Computed values

We ran LDA on a nanosheet of MgSiTe3 (R3m, No. 160) (1-layer slab) (remark: doubtful) and found that its electron work function is 6.06 eV.